crystal  symmetry  system  functional  remark  ²⁹Si isotropic hf coupling (A<sub>xx</sub> + A<sub>yy</sub> + A<sub>zz</sub>)/3 [MHz]  anisotropic part b of the silicon-29 hyperfine interaction (where A∥ = a + 2b) [MHz]
Si  -  complex of Li in an interstitial position and a substitutional Zn impurity, charge 0, spin 1/2, about C1 symmetry, nucleus: Si with 4 Si at 2.36 to 2.37 Å, 3.82 Å from the atom with the most spin  DD-PBE0 on HSE06 geometries  probably depends on the cell's size; the isotropic part lacks core polarization  -8.26  -4.27
4H-SiC  No. 186  complex of Mg incorporated on the Si sublattice and a C antisite on the Si site, 4H polytype, charge +1, spin 3/2, on the hexagonal site of Si and the quasi-cubic site of Si, about Cs symmetry, nucleus: Si with 4 C at 1.85 to 1.89 Å, 4.48 Å from the atom with the most spin, mean of 2 alike  HSE06  the isotropic part lacks core polarization  10.1  -0.64